First-principles data

At the PBEsol+DMFT level, WRh (Pmma) shows a largest paramagnetic-state d-shell local moment at long times of 0.043 μ_B, a largest unscreened (instantaneous) d-shell local moment of 1.274 μ_B and a quasiparticle mass renormalization of 1.041.
According to PBEsol+DMFT, ZrV2CN2 (Imm2) (constrained to the ZrNb2CN2 lattice) has a largest paramagnetic-state d-shell local moment at long times of 0.876 μ_B, a largest unscreened (instantaneous) d-shell local moment of 1.953 μ_B and a quasiparticle mass renormalization of 1.855.
According to PBEsol+DMFT, B19 TiAu (Pmma) (+1% biaxial strain in the (001) plane) has a largest paramagnetic-state d-shell local moment at long times of 0.603 μ_B, a largest unscreened (instantaneous) d-shell local moment of 1.749 μ_B and a quasiparticle mass renormalization of 1.648.
At the PBEsol+DMFT level, Y2Co2Cu (Immm) (constrained to the Y2Ir2Cu lattice) shows a largest paramagnetic-state d-shell local moment at long times of 0.371 μ_B, a largest unscreened (instantaneous) d-shell local moment of 1.471 μ_B and a quasiparticle mass renormalization of 1.536.
According to PBEsol+DMFT, ferroelectric LN has a largest paramagnetic-state d-shell local moment at long times of 0.000 μ_B and a largest unscreened (instantaneous) d-shell local moment of 1.360 μ_B.
According to PBEsol+DMFT, Ru2Si3 (I4/mmm) has a largest paramagnetic-state d-shell local moment at long times of 0.248 μ_B, a largest unscreened (instantaneous) d-shell local moment of 1.438 μ_B and a quasiparticle mass renormalization of 1.327.
At the PBEsol+DMFT level, Tl2AgRhH6 (P-3m1) shows a largest paramagnetic-state d-shell local moment at long times of 0.000 μ_B and a largest unscreened (instantaneous) d-shell local moment of 1.113 μ_B.
At the PBEsol+DMFT level, Hf4TiS6Se4 (P3m1) shows a largest paramagnetic-state d-shell local moment at long times of 0.032 μ_B and a largest unscreened (instantaneous) d-shell local moment of 1.432 μ_B.
At the PBEsol+DMFT level, Co2NiAl (P4/mmm) shows a largest paramagnetic-state d-shell local moment at long times of 0.837 μ_B, a largest unscreened (instantaneous) d-shell local moment of 1.582 μ_B and a quasiparticle mass renormalization of 2.286.
According to PBEsol+DMFT, Ni4Bi3PTe4 (P3m1) has a largest paramagnetic-state d-shell local moment at long times of 0.045 μ_B, a largest unscreened (instantaneous) d-shell local moment of 0.981 μ_B and a quasiparticle mass renormalization of 1.092.
According to PBEsol+DMFT, pyrochlore Lu2V2O7 has a largest paramagnetic-state d-shell local moment at long times of 0.983 μ_B and a largest unscreened (instantaneous) d-shell local moment of 1.523 μ_B.
According to PBEsol+DMFT, K2CoF2Br2 (C2/m) has a largest paramagnetic-state d-shell local moment at long times of 2.950 μ_B and a largest unscreened (instantaneous) d-shell local moment of 2.964 μ_B.